{"compound": "monoclinic MoRe3S5Se3", "space_group": "No. 6", "method": "r2SCAN+rVV10", "remark": "doubtful: it includes the strain energy of another functional's geometry", "energy relative to the composition-weighted average of Mo4S5Se3 and Re4S5Se3 in their Pm forms [meV atom⁻¹]": 26.04}